| Crystal | System | Theory | Remark | Stacking energy relative to AbbA BccB [meV per unit cell] | Perpendicular distance between facing atomic planes of neighbouring layers [Å] |
|---|---|---|---|---|---|
| bilayer of GaSe-type Ga2SSe (Se-Ga-Ga-S from the bottom) on GaSe in AbbA CaaC stacking | registry given bottom first, anions in caps, strained to a shared lattice constant a | rev-vdW-DF2 | not checked against measurements; sensitive to the choice of valence shells | -0.39 | 3.232 |
| bilayer of GaSe-type GaInS2 (S-In-Ga-S from the bottom) on GaSe in AbbA CaaC stacking | registry given bottom first, anions in caps, strained to a shared lattice constant a | rev-vdW-DF2 | not checked against measurements; sensitive to the choice of valence shells | -1.72 | 3.093 |
| bilayer of GaSe-type GaInTe2 (Te-Ga-In-Te from the bottom) on GaSe-type GaInTe2 (Te-In-Ga-Te from the bottom) midway between AbbA BccB and AbbA CaaC stacking | stacking sequence read from the bottom up, capital letters denote anions | DFT (LDA) | not checked against measurements | 27.44 | 3.371 |